First-principles data

| formula | system | functional | remark | result |
|---|---|---|---|---|
| (10-10) surface of AlN with one NH<sub>2</sub> group on each outermost aluminum atom and one hydrogen atom on each outermost nitrogen atom | reaction N-AlCl2* + NH2 → N-AlCl(NH2)* + Cl (ligand's substitution by a radical; following N-H* + AlCl3 → N-AlCl2* + HCl; the grafted Al is bonded to one N and two NH2 of the surface), 0.93 nm² cell | transition-state theory on HSE06-D3(BJ)//r2SCAN+rVV10 | not checked against measurements; a barrierless path may exist; the products lie above the transition state | log10 k for the surface reaction of the adsorbed reactant (k in s⁻¹, 300 °C) 6.5; log10 k for the surface reaction of the adsorbed reactant (k in s⁻¹, 400 °C) 7.2 |
| clean alpha-Al<sub>2</sub>O<sub>3</sub> (1-102) | etch step *OH + *OH → *O + H2O(g) (H2O forming from OH and a neighbouring OH; once the site has reacted with 2 HBr), 1.22 nm² cell | transition-state theory on RPBE//r2SCAN+rVV10 | not checked against measurements; the initial surface may have a lower form; the products lie above the transition state | log₁₀ k at 25 °C (barrier crossing, k in s⁻¹) -6.5; log₁₀ k at 250 °C (barrier crossing, k in s⁻¹) 2.1; log₁₀ k at 600 °C (barrier crossing, k in s⁻¹) 6.7 |
| clean monoclinic ZrO<sub>2</sub>(001) surface | etch step *ZrBr + HBr(g) → *ZrBr-Br + H (on 1 O), where Br is shared with Zr (HBr splitting its H-Br bond; once the site has reacted with 1 HBr), 1.07 nm² cell | transition-state theory on r2SCAN+rVV10 | not checked against measurements; a lower path may exist; the saddle may be that of another motion; the surface is metastable, as it has a lower form | log₁₀ of the surface reaction rate constant k (s⁻¹) from the adsorbed state at 25 °C 9.2; log₁₀ of the surface reaction rate constant k (s⁻¹) from the adsorbed state at 250 °C 10.8; log₁₀ of the surface reaction rate constant k (s⁻¹) from the adsorbed state at 600 °C 11.7 |
| α-cristobalite SiO<sub>2</sub>(101) with a single-silanol density of 4.9 nm⁻² | reaction O-SiH2(NEt2)* + N2H4 → O-SiH2(NHNH2)* + HNEt2 (co-reactant's ligand exchange; following O-H* + SiH2(NEt2)2 → O-SiH2(NEt2)* + HNEt2; the grafted Si is bonded to one O of the surface), 1.63 nm² cell | transition-state theory on HSE06-D3(BJ)//r2SCAN+rVV10 with a ωB97M-V cluster correction | r2SCAN+rVV10 missed its lab check on barriers; a higher saddle may lie on the way; the products lie above the transition state | log10 k for the surface reaction of the adsorbed reactant (k in s⁻¹, 300 °C) 3.8; log10 k for the surface reaction of the adsorbed reactant (k in s⁻¹, 400 °C) 4.9 |
| otherwise H-covered Ge(001)-2×1 | reaction BCl2* + H* → BCl* + HCl(g) (elimination from an adsorbed fragment; the group's Cl leaves with the other site's H, and its B atom bonds to that site) at the two atoms of one dimer (Ge-BCl2 and Ge-H), 2.56 nm² cell | transition-state theory on RPBE//r2SCAN+rVV10 | not checked against measurements | log10 k (k in s⁻¹) at 300 °C -6.5; log10 k (k in s⁻¹) at 400 °C -3.5; log10 k (k in s⁻¹) at 500 °C -1.3 |
| clean GaSb(110) surface | reaction Zn(C2H5)2(g) → ZnC2H5* + C2H5* (dissociative adsorption; ZnC2H5 goes to the Sb atom and C2H5 to the Ga atom) at two bonded surface atoms (bare Ga and bare Sb), 1.58 nm² cell | transition-state theory on r2SCAN+rVV10 | this method missed its lab check on barriers | log10 k (s⁻¹) for barrier crossing from the adsorbed state, 400 °C 11.3; log10 k (s⁻¹) for barrier crossing from the adsorbed state, 550 °C 11.5; log10 k (s⁻¹) for barrier crossing from the adsorbed state, 700 °C 11.6 |
| clean GaAs(110) surface | reaction Te(C2H5)2(g) → TeC2H5* + C2H5* (dissociative adsorption; TeC2H5 goes to the Ga atom and C2H5 to the As atom) at two bonded surface atoms (bare Ga and bare As), 1.35 nm² cell | transition-state theory on rev-vdW-DF2//r2SCAN+rVV10 | r2SCAN+rVV10 missed its lab check on barriers | log10 k (s⁻¹) for barrier crossing from the adsorbed state, 400 °C 1.0; log10 k (s⁻¹) for barrier crossing from the adsorbed state, 550 °C 3.3; log10 k (s⁻¹) for barrier crossing from the adsorbed state, 700 °C 4.9 |
| hydroxylated monoclinic HfO2(-111), with 2.3 terminal OH and 2.3 bridging OH per nm² | reaction O-H* + TiF4 → O-TiF3* + HF (first ligand exchange), 1.31 nm² cell | transition-state theory on r2SCAN+rVV10 | this method missed its lab check on barriers; the products lie above the transition state | log10 k for the surface reaction of the adsorbed reactant (k in s⁻¹, 100 °C) 0.8; log10 k for the surface reaction of the adsorbed reactant (k in s⁻¹, 200 °C) 3.4; log10 k for the surface reaction of the adsorbed reactant (k in s⁻¹, 300 °C) 5.0; log10 k for the surface reaction of the adsorbed reactant (k in s⁻¹, 400 °C) 6.2 |
| amorphous InGaZnO4 with 6.9 OH per nm² | reaction O-H* + Si2Cl6 → O-Si(SiCl3)Cl2* + HCl (first ligand exchange; SiCl3 = trichlorosilyl), 1.16 nm² cell | transition-state theory on HSE06-D3(BJ)//r2SCAN+rVV10 | r2SCAN+rVV10 missed its lab check on barriers; a barrierless path may exist; a higher saddle may lie on the way; a lower path may exist; a more strongly bound state lies off this path; one patch of a glass that a learned potential made | log10 k (s⁻¹) for barrier crossing from the adsorbed state, 100 °C 2.3; log10 k (s⁻¹) for barrier crossing from the adsorbed state, 200 °C 4.6; log10 k (s⁻¹) for barrier crossing from the adsorbed state, 300 °C 6.1; log10 k (s⁻¹) for barrier crossing from the adsorbed state, 400 °C 7.1 |
| otherwise uncovered (110) surface of InSb | reaction Cl* + H* → HCl(g) (recombinative desorption) at two top atoms that face each other across a trough (In-Cl and Sb-H), 1.80 nm² cell | transition-state theory on RPBE//r2SCAN+rVV10 | r2SCAN+rVV10 missed its lab check on barriers | log10 k (k in s⁻¹) at 300 °C 9.5; log10 k (k in s⁻¹) at 400 °C 9.9; log10 k (k in s⁻¹) at 500 °C 10.3 |
| clean Y<sub>2</sub>O<sub>3</sub>(111) surface of the bixbyite phase | ligand transfer O* + SiF4 → O-SiF3* + F*, which hands F to a top Y atom (originally bonded to 5 O), 1.94 nm² cell | transition-state theory on r2SCAN+rVV10 | not checked against measurements; the barrier may be largely the molecule's release from another site; the ligand ends on another atom | log10 k (k in s⁻¹) at 150 °C, starting from the adsorbed state 9.5; log10 k (k in s⁻¹) at 250 °C, starting from the adsorbed state 10.3; log10 k (k in s⁻¹) at 350 °C, starting from the adsorbed state 10.8 |
| β-Si3N4(0001) with 6.0 NH2 and 6.0 NH per nm² | etch step (*N)2(*NH)SiCl + HF(g) → (*N)2(*NH)SiF + HCl(g) (HF replacing Cl), 1.50 nm² cell | transition-state theory on HSE06-D3(BJ)//r2SCAN+rVV10 with a CCSD(T) cluster correction | r2SCAN+rVV10 missed its lab check on barriers | log₁₀ of the surface reaction rate constant k (s⁻¹) from the adsorbed state at 25 °C -21.8; log₁₀ of the surface reaction rate constant k (s⁻¹) from the adsorbed state at 250 °C -6.6; log₁₀ of the surface reaction rate constant k (s⁻¹) from the adsorbed state at 600 °C 1.5 |